Simulation summary

compound & space group & case & functional & remark & result \\
\hline
amorphous In-Ga-Zn oxide (In:Ga:Zn = 1:4:1) & - & O atom (bonded to 1 In, 2 Ga and 1 Zn; 2.57 Å from the defect) at an O vacancy holding one H (charge +1; as H on metal; the missing O was bonded to 1 In, 2 Ga and 1 Zn; nearest metals Ga at 1.8 Å, Zn at 2.1 Å, Ga at 2.3 Å, In at 2.4 Å and Ga at 3.5 Å) & LAK on r2SCAN geometries & such values missed their lab check; a learned potential made the glass & NQCC C_Q for ¹⁷O 1.67 MHz \\
wurtzite aluminum nitride & - & (Be$_{Al}$–Sc$_{Al}$) defect complex, defect charge 0, C1 point symmetry & PBEsol at r2SCAN's lattice & - & average Be–N bond length over 3 bonds to the defect Be 1.710 Å \\
HZO & Cmmm & Cu$_{Hf}$ defect & HSE06 hybrid DFT & this method missed its lab check on levels & E$_{ZPL}$ (hole capture, initial charge -3) 3.77 eV; reorganisation energy λ for hole capture by a centre of charge -3 1.08 eV; average phonon energy ⟨ħω⟩ for hole trapping at a defect of charge -3 70 meV; lower-bound estimate of the Huang–Rhys parameter S for hole trapping in charge state -3 15.4; classical nonradiative hole-trapping barrier (defect charge -3 before capture) 1.69 eV; E$_{em}$ (radiative h⁺ capture, initial charge -3) 2.70 eV \\
zero-bias junction of FE Hf$_{0.5}$Zr$_{0.5}$O$_2$(001) (Pca2_1) with N-terminated HfN(111) on both sides & - & 8-cation-plane film, ordered alloy, HfN (rock salt) strained in-plane to the film, abrupt interfaces, single domain, P referenced to cubic fluorite, plane 1 at the interface P points away from & r2SCAN+rVV10 & not checked against measurements; the electrode is strained by up to 5.3%; an electrode reconstructed & layer-resolved density of states at E$_F$ for cation layer 7 0.20 per eV per cation; layer-resolved density of states at E$_F$ for cation layer 8 0.24 per eV per cation \\
gas-phase abstraction WH2Cp2 + Br → WHCp2 + HBr & - & - & transition-state theory with Eckart tunneling on r2SCAN-D4//ωB97X-D3(BJ) & not checked against measurements; in ωB97M-V at 300 °C it's limited by collisions, so only an upper bound; overstated, as the saddle lies below the reactants; strong spin-orbit coupling is left out & log₁₀ of the second-order rate constant (cm³ molecule⁻¹ s⁻¹) in the infinite-pressure limit at 100 °C -9.6; log₁₀ of the second-order rate constant (cm³ molecule⁻¹ s⁻¹) in the infinite-pressure limit at 200 °C -9.5; log₁₀ of the second-order rate constant (cm³ molecule⁻¹ s⁻¹) in the infinite-pressure limit at 300 °C -9.5; log₁₀ of the second-order rate constant (cm³ molecule⁻¹ s⁻¹) in the infinite-pressure limit at 400 °C -9.4 \\
low-density amorphous InGaZnO$_4$ (5.24 g/cm³) & - & O atom (bonded to 1 Ga and 2 Zn; 3.24 Å from the defect) at an O vacancy with one H 3.1 Å away (charge -1; as H on metal; the missing O was bonded to 1 In, 2 Ga and 1 Zn; the metals nearest to the vacant site are Zn at 1.6 Å, In at 2.0 Å, Ga at 2.3 Å, In at 3.2 Å and Ga at 3.4 Å) & r2SCAN meta-GGA & not checked against measurements; a learned potential made the glass; it may ionize in a larger cell; metals trap two of the electrons, and in HSE06 such forms are almost never as stable as charge +1; without the cell's charged background, about 0.2 eV higher per unit of positive charge; with the core hole its sign may differ & O 1s binding energy shift in the initial-state approximation, relative to the O mean in the pristine film -0.10 eV; initial-state ΔBE(O 1s) vs. the same atom without the defect -0.17 eV \\
wurtzite GaN & P63mc & Ca on Ga's site, charge 0, spin 1/2, about Cs symmetry, nucleus: Ga with 4 N at 1.94 to 1.96 Å, 3.4 Å from the atom with the most spin, mean of 2 alike & r2SCAN on HSE06 geometries & the sign means little, as η is near 1 & C$_Q$(⁶⁹Ga) -4.84 MHz \\
a-In–Ga–Zn–O with cation ratio In:Ga:Zn = 1:1:4 & - & metal with a share of the trapped electrons at an O vacancy (charge 0) & HSE06 ΔSCF on r2SCAN geometries & not checked against measurements; a learned potential made the glass; some sites include a lasting rearrangement of the glass & Ga 2p XPS binding-energy shift from the element's average in the defect-free film (mean over 12 Ga-occupied sites) -0.33 eV; ΔE$_B$(Ga 2p) relative to the Ga average in the defect-free film (minimum of 12 Ga sites) -0.66 eV; ΔBE(Ga 2p) relative to the Ga mean in the defect-free film (max of 12 Ga sites) 0.00 eV; site-to-site variation (1σ) in the Ga 2p core-level shift across the 12 sites where the atom in question is Ga 0.17 eV \\